First-principles data

SiH2I2 + N2H4 → SiH2INHNH2 + HI (gas-phase protonolysis)
functional: transition-state theory with Eckart tunneling on ωB97M-V//ωB97X-D3(BJ)
remark: this method missed its lab check on rates
log10 per-collision reaction probability (HPL, 100 °C): -6.3
log10 per-collision reaction probability (HPL, 200 °C): -6.1
log10 per-collision reaction probability (HPL, 300 °C): -6.0
log10 per-collision reaction probability (HPL, 400 °C): -5.8

4H-carborundum, vacancy–Ti defect pair (VC–TiSi), on the hexagonal site of C and the quasi-cubic site of Si, net spin 0 μB at charge +2 and 1 μB at charge +1
functional: HSE06 hybrid DFT
remark: such energies were too low in their lab check
vertical luminescence energy for conduction-band electron capture, initial defect charge +2: 1.83 eV
E_opt (vertical), electron photoionization to the conduction band from charge +1: 2.71 eV
vertical emission energy for radiative capture of a hole by the defect in charge state +1: 0.43 eV
vertical optical ionization energy, hole to the valence band, initial charge state +2: 1.31 eV

bare, unpassivated (001) surface of the C54 polymorph of TiSi2, N atom (in C2H6N; bonded to 2 C, and to Ti of the surface; one of 2 alike) of reacted Sn(NMe2)4 (split into C2H6NSn (on Si and Ti), 2 × C2H6N (on Ti) and C2H6N (on Si)), coverage 0.64 per nm²
functional: r2SCAN ΔSCF on r2SCAN+rVV10 geometries
remark: not checked against measurements; the thin slab distorts; the surface is metastable, as it has a lower form; other products may be lower
N 1s binding energy shift with respect to N bound to 2 C and one Sn in gas-phase TDMASn after adding the work function of the adsorbate-free surface: -1.76 eV
N 1s initial-state CLS (vs. N bonded to 2 C and Sn in gas-phase TDMASn, adsorbate-free surface work function added): 0.65 eV
final-state (screening) part of the N 1s shift (relative to N bonded to 2 C and Sn in gaseous Sn(NMe2)4, after adding the adsorbate-free surface's work function): -2.41 eV

octafluorocyclobutane adsorbed on Si(100)-(2×1), with one Cl on each dimer atom, coverage 0.85 per nm², intact
functional: r2SCAN+rVV10
remark: not checked against measurements
energy of adsorption, negative when adsorption is favorable: -0.25 eV

amorphous multicomponent oxide with In, Ga and Zn cations in a mole ratio of 1:1:4, O atom (bonded to 4 Zn; 2.93 Å from the defect) at interstitial H (charge -1; as H on metal; nearest metals Zn at 1.7 Å, Zn at 1.8 Å, Zn at 2.2 Å, Zn at 2.7 Å and Zn at 2.9 Å)
functional: r2SCAN meta-GGA
remark: such values missed their lab check; a learned potential made the glass; usually not the lowest form at this charge
C_Q (e²qQ/h) of ¹⁷O: 3.68 MHz
EFG asymmetry parameter η: 0.70

bixbyite In2O3 (Ia-3), Ni on In's site, on the In site with 6 O neighbours at a mean 2.18 Å, net spin 1 μB at charge 0 and 2 μB at charge -1
functional: HSE06 hybrid DFT
generalised configuration coordinate offset ΔQ between the 0 and -1 charge states: 2.32 amu^½ Å
maximum atomic displacement between charge states 0 and -1: 0.20 Å

reaction WF5(OH)(g) + e⁻ → WF5⁻(g) + OH(g)
functional: r2SCAN-D4//ωB97X-D3(BJ)
remark: not checked against measurements
thermochemical threshold E_th(0 K): 2.27 eV

gas-phase reaction Ti(MeCp)F3 → Ti(MeCp)F2 + F
functional: PBE0-D3(BJ)
R(Ti-F_LG) in the reactant, LG = leaving group: 1.774 Å
total WMBO to the leaving ligand: 0.83
inverse compliance constant of the breaking bond: 396 N/m
total Bader charge of the departing ligand in the reactant complex: -0.66 e
ΔE_elec for dissociation into unrelaxed fragments: 563 kJ mol⁻¹

β-Si3N4(0001) with 6.0 Cl and 6.0 NH per nm², etch step (*N)2(*NH)SiCl + HF(g) → (*N)2(*NH)SiF + HCl(g) (HF replacing Cl), 1.50 nm² cell
functional: RPBE//r2SCAN+rVV10
remark: r2SCAN+rVV10 missed its lab check on barriers
energy barrier from the adsorbed reactants to the transition state: 1.82 eV
relative TS energy (separated reactants = 0): 1.82 eV
backward barrier from the surface-bound products: 2.50 eV

the reaction Ti(HI)NI2* → TiNI2* + HI* on N/Ti-terminated TiN(100)
functional: harmonic transition-state theory on rev-vdW-DF2
remark: this method missed its lab check on barriers
log10(k_rev/s⁻¹) at 300 °C, per site at unit coverages: 11.0

Ru2NbAl (Fm-3m)
functional: r2SCAN meta-GGA
remark: not checked against measurements; it has a gap in HSE06, so may be no metal
λ_e-ph: 0.0400
λ_tr: 0.0387
ω_ln (log-averaged phonon frequency): 22.1 meV

SrTiO3 (perovskite, 4 f.u.) with 1 Al-for-Ti and 1 Nb-for-Ti substitutions, lowest arrangement found, stress-free, space group P4/m, pseudocubic axes a ≤ b ≤ c, single domain at 0 K and fixed strain
functional: r2SCAN+rVV10 with PBEsol's Born charges and ε∞
remark: this method missed its lab check; omits the quantum motion that keeps real SrTiO3 non-polar
dielectric constant along c between fields of ±1 MV/cm: 99.5
change in c-axis polarization from 0 to 1 MV/cm: 8.72 μC cm⁻²
stored energy density U under an electric field of 1 MV/cm along c: 3.51 J/cm³